Crystal, Symmetry, System, Functional, Remark, Result
tetragonal TiCo₂Sn(110) surface, "P4/mmm, no. 123", 8.7 Å film, LDA, doubtful, workfunction 4.34 eV
TiZn6, R-3m, "(0001) surface, 20.7 Å film", BEEF-vdW, -, density of states within about 0.2 eV of the Fermi energy 0.490 states/eV per atom
hexagonal AlSe, "P6₃mc, no. 186", -, r²SCAN+D3(BJ), -, average volume per atom 24.9 Å^3/atom
Zr3In4, P4/mbm, -, r2SCAN, -, density of states within about 0.4 eV of the Fermi energy 0.650 states/eV per atom
cubic VNi₇, "Fm3̄m, no. 225", "W-on-vanadium substitution, 1 in 4", r2SCAN, doubtful, cell parameter a 7.020 Å; mean dopant–neighbour distance over the 12 closest atoms 2.500 Å; change in cell volume per atom 0.846 %
monoclinic Y₃Te₂S₂(001) surface, "C2/m, no. 12", 7.2 Å film, PBEsol, -, surface energy σ 0.43 J m-2
tetragonal Cs₄CaF₅, "I4/m, no. 87", "neutral native Ca interstitial, 30-atom cell", r²SCAN+SOC, -, density of states within about 0.4 eV of the Fermi energy 0.194 states/eV per atom
Y5ScAl4, P4/mmm, "(110) surface, 10.1 Å film", HSE12, -, calculated band gap 0.00 eV